Computed values

We ran RPBE on NO on an otherwise clean Pt(111) surface (coverage 0.94 per nm², intact) and found that its shortest N_ads–Pt_surf bond distance is 2.09 Å.